Simulation summary

Formula & System & Method & Remark & ¹⁷O QCC (C_Q) [MHz] \\
\hline
amorphous InGaZnO4 & O atom (bonded to 2 In and 1 Ga at 1.91 to 2.07 Å), defect-free, quenched sample 7 & LAK on r²SCAN geometries & such values missed their lab check; a learned potential made the glass & 3.67 \\